Calculated properties

CuFe4Nb (F-43m, #216) / r²SCAN / states at the Fermi level 1.07 per eV per atom